Simulation summary

When Ti2Al3 in C2/m is calculated with r2SCAN, the mean distance from the Ti site to its 9 nearest neighbours is 2.802 Å.
When Cs3Li3P2 in R-3m is calculated with r2SCAN+D3(BJ)-ATM, the volume is 31.4 Å³ per atom.
We ran r2SCAN on Ca$_2$Co$_4$GeSbSi$_2$ in Amm2, orthorhombic and found that its formation energy is -0.44 eV per atom.
We ran rigid-ion Morse (force field) on GeMg$_4$O$_8$Zn$_2$ in I4/mmm, tetragonal and found that its transverse speed of sound in a polycrystal is 4.304 km/s and its elastic Debye temperature is 660.8 K.